Calculated properties

Formula; System; Method; q_Ir (Hirshfeld, product 1) [e]; r_C–H (new bond in product 2) [angstrom]; MBO of the newly formed C–H bond in product 2; Hirshfeld charge at the C center of the second product [e]
gas-phase abstraction Ir(acac)(cod) + CH3 → Ir(cyclo[CH2CH2CHCHCH2CHCHCH])(acac) + CH4; acac: acetylacetonate, cod: 1,5-cyclooctadiene; ωB97X-D3(BJ); 0.20; 1.10; 1.00; -0.17